Zr3C (R-3m) by DFT-r2SCAN → bulk elastic modulus 114 GPa